DFT results

rhombohedral CuFeO3 (space group R-3, rhombohedral)
functional: r2SCAN+U
formation energy: -1.10 eV per atom

tetragonal CeCu4Al2 (space group I4/mmm, tetragonal)
functional: DFT (r2SCAN)
formation energy: -0.32 eV per atom

chalcopyrite CuBS2
functional: r2SCAN+rVV10
formation energy: -0.46 eV per atom

YPtAs (space group P63/mmc)
functional: DFT (r2SCAN)
formation energy: -1.39 eV per atom

orthorhombic NaScHfO4 (space group Pmc21, orthorhombic)
functional: DFT (r2SCAN)
formation energy: -3.40 eV per atom

AgIn2Te3I (space group P1)
functional: r2SCAN+rVV10
formation energy: -0.37 eV per atom

trigonal CrNi3Sb4 (space group P-3m1, trigonal)
functional: DFT (r2SCAN)
formation energy: -0.21 eV per atom

monoclinic Sr2Pt3O8 (space group C2/m, monoclinic), without spin polarization
functional: DFT (r2SCAN)
formation energy: -1.49 eV per atom